crystal	space group	theory	result
B2CS	I-42d	r2SCAN meta-GGA	bulk modulus 220 GPa
LiIrTeO6	P-31c	r2SCAN meta-GGA	formation energy -1.12 eV per atom
Zr2CO	P4/mmm, no. 123	r2SCAN meta-GGA	formation energy -1.87 eV per atom
Hf2Mg2C	P-3m1, no. 164	r2SCAN meta-GGA	volume 19.1 Å³ per atom